Computed values

Calculations on CHCCC* on Ru(0001) with rev-vdW-DF2 (remark: this method missed its lab check) yield a formation energy (against CH4(g) and H2(g)) of 4.98 eV.
Calculations on P on C's site next to a vacancy of C in 4H-SiC in P63mc (4H polytype, charge +1, on the C site with 4 Si at 1.89 Å and the C site with 4 Si at 1.88 to 1.90 Å, atom: C with 4 Si at 1.89 to 1.96 Å, 3.0 Å from the defect) with r2SCAN yield a Bader charge of C (ground state) of -2.64 e and a change in the Bader charge of C (from the perfect crystal) of 0.09 e.
Calculations on a magnesium atom occupying a silicon lattice site in β-trisilicon tetranitride in P63/m (charge 0, spin 1, about Cs symmetry, nucleus: Mg with 4 N at 1.91 to 2.02 Å, part of the defect, 1.98 Å from the atom with the most spin) with DD-PBE0 on HSE06 geometries (remark: the isotropic part lacks core polarization) yield an isotropic ²⁵Mg hyperfine coupling a of 3.06 MHz and an axial ²⁵Mg hyperfine coupling b (A∥ = a + 2b) of -0.10 MHz.
With r²SCAN on r²SCAN+rVV10 geometries, we obtain for a C atom (bonded to 3 H and N; one of 3 alike) of intact adsorbed NMe3 on bare α-Al2O3(0001) (coverage 0.73 per nm²) a Bader charge of C (ground state) of 0.27 e, a Bader charge of C (with the core hole, counting its charge) of -0.81 e and an adsorbate's gain of Bader electrons with the core hole (which overstates the charge transfer) of 0.08.
Calculations on the etch step (*O)2HfF2 + HF(g) + H2O(g) → (*O)HfF3 + *OH + H2O(g) (HF breaking the Hf-O back bond, with H2O as the proton's relay; once the site has reacted with 1 HF; Hf in place of the reacting Si atom; the site also has a dative bond to *OH) on (101) surface of α-cristobalite SiO2 with a single-silanol density of 4.9 nm⁻² (computational cell spanning 1.63 nm² in the surface plane) with transition-state theory on RPBE//r²SCAN+rVV10 (remark: r2SCAN+rVV10 missed its lab check on barriers; a lower path may exist; the products lie above the transition state; the saddle may be that of another motion) yield a log10 of the rate constant of crossing the barrier in s⁻¹ (from an intermediate, 25 °C) of 4.3, a log10 of the rate constant of crossing the barrier in s⁻¹ (from an intermediate, 250 °C) of 8.2 and a log10 of the rate constant of crossing the barrier in s⁻¹ (from an intermediate, 600 °C) of 10.3.
Calculations on a 4-atom W cluster on TiN(111), with a full layer of O in the places of the next N (unreacted with the surface) with RPBE (remark: the same calculation in r2SCAN+rVV10 missed its lab check; an idealized termination) yield an energy of the heaped or upright form less the flat-lying form of 0.25 eV.
Calculations on the etch step (*Ge)2(*SiH)SiH + H2O2(g) → (*Ge)2SiH(OH) + *SiH(OH) (H2O2 breaking the Si-Si dimer bond; Ge in place of two of the site's Si neighbours) on Si(100)-(2×1) passivated with one H per dimer atom (two per dimer) (simulation cell with a 1.18 nm² cross-section parallel to the surface) with HSE06-D3(BJ)//r²SCAN+rVV10 (remark: r2SCAN+rVV10 missed its lab check on barriers; a higher saddle may lie on the way; a lower path may exist; its electronic state is in doubt; other bonds change too; the etchant has already bound at the start; the saddle may be that of another motion) yield an activation barrier (from an intermediate) of 1.96 eV and a transition-state energy (relative to the separated reactants) of 1.07 eV.
Calculations on dissociative electron attachment to gas-phase TaF3Cl yielding F⁻ and TaF2Cl with B2GP-PLYP-D3(BJ)//ωB97X-D3(BJ) (remark: not checked against measurements) yield a thermochemical threshold energy at 0 K of 2.41 eV.
With scalar-relativistic CCSD(T), we obtain for an isolated neutral N–Sb atom pair (zero of energy at infinitely separated atoms, lowest electronic state obtained) (remark: not checked against measurements) an interaction energy (1 Å apart) of 63.81 eV, an interaction energy (1.1 Å apart) of 38.61 eV, an interaction energy (1.2 Å apart) of 21.83 eV, an interaction energy (1.3 Å apart) of 11.00 eV, an interaction energy (1.4 Å apart) of 4.252 eV and an interaction energy (1.5 Å apart) of 0.228 eV.
With optB88-vdW//rev-vdW-DF2, we obtain for the reaction MoO2I2* + Si* → MoO2I* + SiI* on Mo(321) (remark: this method puts whole depositions too far uphill) a reaction energy (each species adsorbed separately) of 1.98 eV.
With HSE06, we obtain for N on O's site in monoclinic HfO2 in P21/c (on the O site with 3 Hf neighbours at a mean 2.08 Å, net spin 0 μB at charge +3 and 1 μB at charge +2, in a metastable form at charge +2) (remark: one charge is never the lowest (negative U)) a mass-weighted displacement ΔQ between the charge states (+3/+2) of 5.32 amu^½ Å and a largest displacement of an atom between the charge states (+3/+2) of 0.81 Å.
Calculations on gas-phase SiH2(OH)⁺ production via e⁻ + SiH2(OH)2 → SiH2(OH)⁺ + OH + 2e⁻ with B2GP-PLYP-D3(BJ)//ωB97X-D3(BJ) (remark: not checked against measurements) yield a thermochemical threshold energy at 0 K of 12.79 eV.
Calculations on gaseous MoO(NMe2) (name: (dimethylamido)oxomolybdenum) with CCSD(T)//ωB97X-D3(BJ) (remark: not checked against measurements) yield a vertical ionization energy of 7.27 eV, an adiabatic ionization energy of 7.22 eV, a vertical electron affinity of 0.74 eV, an adiabatic electron affinity of 0.85 eV and an anion vertical detachment energy of 0.84 eV.
Calculations on the gas-phase ion-pair formation e⁻ + InMe(NH2)2 → InMe(NH2)⁺ + NH2⁻ + e⁻ with ωB97M-V//ωB97X-D3(BJ) (remark: not checked against measurements) yield a thermochemical threshold energy at 0 K of 8.71 eV.
With PBEsol, we obtain for charge-compensated Gd/Ge co-doped polar orthorhombic ZrO2 (Pca2_1) with Gd on 6.25% and Ge on 3.12% of cation sites and vacancies on 1.56% of O sites (zero pressure, single Zr29Gd2GeO63 SQS realization, uniform (no nucleation or domain walls) switching via Pbcm with through-plane O displacement past the cations) (remark: the same calculation in r2SCAN+rVV10 missed its lab check; real films switch at far lower fields) an intrinsic coercive field from the path's steepest slope (forward) of 17.8 MV/cm and an intrinsic coercive field from the path's steepest slope (backward) of 15.8 MV/cm.
With r2SCAN, we obtain for an O atom (bonded to 3 In; 2.70 Å from the defect) at interstitial H (charge -1; as a hydroxyl; nearest metals Ga at 2.4 Å, Ga at 2.7 Å, In at 2.7 Å, Ga at 2.8 Å and Ga at 3.1 Å) in amorphous In-Ga-Zn-O (In:Ga:Zn = 2:1:1) (remark: such values missed their lab check; a learned potential made the glass; the structure isn't a minimum in HSE06; it may ionize in a larger cell; metals trap two of the electrons, and in HSE06 such forms are almost never as stable as charge +1) a quadrupole coupling C_Q of ¹⁷O of 3.63 MHz and a field-gradient asymmetry η of 0.60.